Within r2SCAN+rVV10, one N2 molecule in GeS2 (amorphous) (at one cell's bottleneck, in a ring of 9 Ge and 9 S atoms, centred 2.42 Å from the nearest atom of the undisturbed glass, closest contact N to S 3.11 Å) (remark: not checked against measurements; a learned potential made the glass; the energy may include a settling of the glass) is found to have an E_a for permeation (highest transition state on the easiest route through the glass vs. the free gas) of 0.30 eV, an overall diffusion barrier along the optimal minimum-energy path (MEP) through the glass, referenced to the lowest-energy site of 0.55 eV and a permeation-barrier zero-point correction ΔE_ZPE of 0.03 eV.

Within r2SCAN-D4/SMD//B3LYP-D4, the aqueous cleavage of the Si-O bond of SiF-O at a corner of the prism Si6O9, on the edge between its two triangles, whose other corners bear H (a cluster model of SiO2) by H3PO4 (3 further explicit waters, etchant at 1 mol/L, associative path) (remark: this method missed its lab check; the vibrations don't confirm a saddle) is found to have a ΔG(TS4) vs. separated reactants (Si–O cleavage, 25 °C) of 60.0 kJ/mol.

Hf(NEtMe)4 adsorbed on fluorinated rutile SnO2(110), with 4.7 terminal F and 4.7 bridging F per nm² (molecular adsorption, coverage 0.58 nm⁻²) was studied in rev-vdW-DF2//r2SCAN+rVV10 (remark: not checked against measurements; a lower structure may have been missed; depends on the slab's thickness; at best metastable, as a reacted form is lower in r2SCAN+rVV10), where its E_slab+ads − E_slab − E_ads,free equals -3.33 eV.

A vacancy on the B sublattice in BN (space group F-43m, no. 216) (total magnetic moment 2 μB for q = +1 and 3 μB for q = 0, metastable configuration at q = +1) was studied in DD-r2SCAN (remark: may be a broken-symmetry spin state; such values missed their lab check), where its vertical transition energy for radiative electron capture, initial charge state +1 equals 5.62 eV, its vertical defect-to-conduction-band transition energy, initial charge 0 equals 6.35 eV, its vertical emission energy for radiative hole capture at charge state 0 equals 0.33 eV and its vertical hole photoionization energy of the defect in charge state +1 equals 1.06 eV.

A pair made of a Ca-on-Zr substitution and a Cl-on-O substitution in m-ZrO2 (charge -2, spin 1/2, on the O site with 3 Zr at a mean 2.09 Å, about C1 symmetry, nucleus: O with 4 Zr at 2.16 to 2.29 Å, 3.75 Å from the atom with the most spin) was studied in r2SCAN on HSE06 geometries, where its nuclear quadrupole coupling constant of ¹⁷O equals -0.43 MHz and its spin-up minus spin-down electron count in the atom's Voronoi cell equals 0.024 electrons.

An O atom (neighbours Ga at 1.79 Å (which has 4 O), In at 2.08 Å (6 O), In at 2.19 Å (6 O)) in a-InGaZnO4 (cooling rate 3 K/ps) (pristine structure from quench run 7, 1 eV line broadening, absolute energy scale set by the measured peak of ZnO) was studied in r2SCAN with a full core hole (remark: not checked against measurements; a learned potential made the glass), where its cross section at the 1st of 3 maxima in the O K-edge NEXAFS spectrum equals 0.95 Mb, its O K-edge XANES peak height (absolute cross section, 2nd of 3 peaks) equals 0.84 Mb and its O K-edge XANES intensity at the top of peak 3 of 3 (as a cross section) equals 0.45 Mb.

Within G0W0@r2SCAN + r2SCAN relaxation energies, Ag on Al's site in Al7BN8 (space group Cm) (an ordered alloy, on the 4b site with 4 N neighbours at a mean 1.90 Å) (remark: less sure for a partly filled d or f shell; an unsure finite-size correction; may be too deep; the host's gap may be too narrow; not converged with the cell's size; not checked against measurements) is found to have a (3+/2+) charge transition level above the VBM of 0.51 eV.

Within HSE06 on r2SCAN geometries, a Ga atom (bonded to 5 O; 2.67 Å from the defect) at interstitial H (charge -1; as a hydroxyl; nearest metals Ga at 2.4 Å, In at 2.6 Å, Ga at 2.7 Å, Ga at 2.8 Å and Ga at 3.1 Å) in amorphous indium gallium oxide with an atomic In:Ga ratio of 1:2 (remark: such values missed their lab check; a learned potential made the glass; metals trap two of the electrons, and in HSE06 such forms are almost never as stable as charge +1; includes a lasting rearrangement of the glass) is found to have a ⁷¹Ga quadrupole coupling C_Q (eQV_zz/h) of 20.6 MHz.

The reaction B-O + CH3OH → B-OCH3 + H-O of one molecule with one B-O bond in BPSG (Si28B6P4O75 model, Si:B:P = 14:3:2) (attack on B in one BO3 unit, breaking a representative 1.36 Å bond to the O that bridges 1 B and 1 Si at 124°) was studied in r2SCAN on r2SCAN+rVV10 geometries (remark: barely checked against measurements; the glass is a bond-switching model; probably about 0.2 eV too low, to judge by coupled cluster on molecules), where its saddle-point energy (isolated molecule + pristine glass taken as zero) equals 1.64 eV and its barrier height from the molecule's lowest-energy configuration adjacent to the bond equals 1.96 eV.

Within GGA-PBEsol, the band of the antisymmetric N-C stretch of CH3 bonded to N (mixed with the rock of CH3 bonded to N; the higher in wavenumber of 2 such; one mode per cell) at the reacting site after the step SiMe3* → SiMe2* + Me* (earlier: SiMe3(NMe2) dissociates at its bond to NMe2) on adsorbate-free Ir(111) (simulation cell of 1.0 nm²) (remark: the product may have lower forms) is found to have a mean bond length ⟨r⟩ of the stretching bonds of 1.463 angstrom.

an As vacancy near the interface of Al2O3 on As-terminated GaAs(001) (3.6 Å into the GaAs from interface 1, the upper As-terminated (001) face of GaAs against Al2O3, at a site bonded to 4 Ga) was studied in TASK (remark: one site in one model; shallow levels aren't counted; includes a wider rearrangement of the stack; the defect moves or rebonds away from this site), where its lowest-energy charge state with the Fermi level at the GaAs valence band edge equals 1 e and its stable defect charge state at E_F = E_C of GaAs equals -3 e.

Within r²SCAN, an O atom (bonded to 2 In and 1 Ga; 3.73 Å from the defect) at an O vacancy (charge +2; the missing O was bonded to 2 In and 1 Ga; nearest metals Ga at 1.7 Å, In at 2.1 Å, In at 2.3 Å, In at 3.2 Å and Ga at 3.3 Å) in amorphous oxide with a metal composition of In:Ga:Zn = 3:1:1 (remark: not checked against measurements; a learned potential made the glass; without the cell's charged background, about 0.2 eV higher per unit of positive charge; with the core hole its sign may differ) is found to have an initial-state O 1s core-level shift (CLS) from the mean O binding energy in the defect-free film of -0.16 eV and an initial-state contribution to the O 1s binding energy shift, referenced to the same atom with no defect present of 0.10 eV.

A Ga atom (with a share of the trapped electrons; neighbours O at 1.92, 1.92 and 2.07 Å; nearest metal Zn at 2.36 Å; 3.43 Å from the defect) at interstitial H (charge -1; as a hydroxyl; nearest metals Ga at 2.4 Å, Zn at 2.5 Å, Zn at 2.5 Å, Ga at 2.8 Å and Ga at 3.0 Å) in amorphous gallium zinc oxide with an atomic Ga:Zn ratio of 1:1 was studied in HSE06 on r2SCAN geometries (remark: such values missed their lab check; a learned potential made the glass; metals trap two of the electrons), where its ⁷¹Ga quadrupole coupling C_Q (eQV_zz/h) equals -26.7 MHz and its electric field gradient asymmetry parameter equals 0.81.

Within rev-vdW-DF2, Ni(EtCp)2 adsorbed on Al/Ni-terminated NiAl(110) precovered with 1.8 CH3CH(CH2)CH3 per nm² (1.64 nm² cell) (remark: this method missed its lab check on clean surfaces) is found to have a chemisorption or physisorption energy (negative if bound) of -1.20 eV.

a 2-atom Re cluster on bare monoclinic HfO2(-111) (lowest form found, unreacted with the surface) was studied in rev-vdW-DF2 (remark: the same calculation in r2SCAN+rVV10 missed its lab check; rests on an intact structure that is metastable against reacting with the surface), where its energy gain per atom on clustering of isolated adatoms (positive if clustering is favourable) equals 1.61 eV, its energy cost of splitting off one atom as an isolated adatom equals 3.23 eV, its E_f/atom, referenced to the bulk metal equals 4.28 eV and its mean adsorption energy per atom relative to free atoms (positive = exothermic) equals 3.80 eV.

Within r²SCAN, c-Ge (Fd-3m) at a substitutional Cd doping level of 6.8×10²⁰ cm⁻³ (atomic fraction 1.56%) (neutral dopants in a periodic supercell, undoped r2SCAN lattice parameters, without SOC, CBM taken at L) (remark: the same calculation in HSE06 missed its lab check) is found to have an upward shift of the absorption onset energy (pristine host, same hole density, uniform neutralising background) of 0.915 eV, an optical mass m_opt with the acceptors replaced by host atoms and jellium at the same hole count of 0.319 m₀ and an unscreened free-carrier plasma energy of the dopant-free host under p-type jellium doping to the same carrier concentration of 2.43 eV.

the reaction Rh(cyclo[CCHCHCHCH])* → Rh* + cyclo[CCHCHCHCH]* on Si-terminated MnP-type RhSi(011) (axes b < a < c) precovered with 15.2 Si per nm² (A = 1.58 nm²) was studied in optB88-vdW//rev-vdW-DF2 (remark: the same calculation in rev-vdW-DF2 missed its lab check on clean surfaces' barriers; the surface itself rearranges; an adsorbed state may be short-lived; the saddle has no imaginary mode on a rigid slab), where its activation barrier relative to the adsorbed reactant equals 1.15 eV.

SiF2I(ads) → SiFI(ads) + F(ads) on tetragonal MoSi2(110) (Mo/Si termination) was studied in harmonic transition-state theory on optB88-vdW//rev-vdW-DF2 (remark: the same calculation in rev-vdW-DF2 missed its lab check on barriers), where its log10 of the forward rate coefficient in s⁻¹ at 200 °C equals 2.5, its log10 of the forward rate coefficient in s⁻¹ at 300 °C equals 4.2, its log10 of the forward rate coefficient in s⁻¹ at 400 °C equals 5.4 and its log10 of the backward rate constant in site⁻¹ s⁻¹ at 300 °C and unit coverages equals 11.5.

Within rev-vdW-DF2//r2SCAN+rVV10, the reaction Cr* + 3 F* + 2 HCl(g) → Cr vacancy + CrFCl2(g) + 2 HF(g) at a top Cr atom (originally bonded to 5 F) on 5-fold site on the CrF3(01-12) surface (cell area 1.27 nm²) (remark: r2SCAN+rVV10 missed its lab check on which materials etch; includes a rearrangement of the surface; its electronic state is in doubt) is found to have an overall reaction energy per atom removed of 4.57 eV.

An In atom (bonded to 5 O; 3.57 Å from the defect) at an O vacancy (charge +2; the missing O was bonded to 1 In and 3 Zn; nearest metals Zn at 2.3 Å, In at 2.4 Å, Zn at 2.8 Å, Zn at 2.9 Å and Zn at 3.0 Å) in amorphous indium zinc oxide with an atomic In:Zn ratio of 1:2 was studied in LAK on r2SCAN geometries (remark: such values missed their lab check, which had only other elements; a learned potential made the glass), where its ¹¹⁵In quadrupole coupling C_Q (eQV_zz/h) equals 241 MHz.

An ordered alloy with Se substituting for 1 of 8 As atoms in GaAs (space group F-43m, no. 216) (F-43m Ga8As7Se cell, zero net charge, [111] tensile loading, transverse and shear stresses relaxed) was studied in GGA-PBEsol (remark: not checked against measurements; earlier instabilities weren't tested), where its ideal tensile strength σ_ideal at the first Cauchy stress maximum equals 10.0 GPa, its engineering strain at the peak of the tensile stress–strain curve equals 13.8 % and its solute-induced relative change in the host's ideal strength in tension equals -21.8 %.

an amorphous oxide with a metal composition of In:Ga:Zn = 2:1:1 (pristine, quenched model 8) was studied in LAK ΔSCF on r2SCAN geometries (remark: such values missed their lab check; a learned potential made the glass), where its mean O 1s − In 3d core-level binding energy difference minus that of crystalline In2O3 equals 0.08 eV, its avg. O 1s − Ga 2p BE separation shift (sample minus β-Ga2O3 crystal) equals -0.42 eV and its mean O 1s − Zn 2p core-level binding energy difference minus that of crystalline ZnO equals -0.51 eV.

A Be-on-C substitution in 4H-SiC (4H polytype, charge +1, spin 3/2, on the quasi-cubic site of C, about C3v symmetry, nucleus: Si with 3 C at 1.85 Å and 1 Be at 2.11 Å, 2.11 Å from the atom with the most spin) was studied in PBEsol on HSE06 geometries (remark: this charge is never the stable one; the isotropic part lacks core polarization), where its ²⁹Si isotropic hyperfine coupling constant equals -21.0 MHz and its anisotropic HF interaction constant b for ²⁹Si (defined by A∥ = a + 2b) equals -11.7 MHz.

Vacancy-assisted Hf migration in Al3Ni2 (space group P-3m1, no. 164) (starting from an Hf_Ni–V_Ni pair, whose minimum-energy arrangement puts Hf on the Al sublattice) was studied in r²SCAN (remark: not checked against measurements; may not be converged with the cell's size; the host rearranges differently round the pair and the lone vacancy), where its solute–vacancy binding energy (positive = attractive) equals 1.84 eV.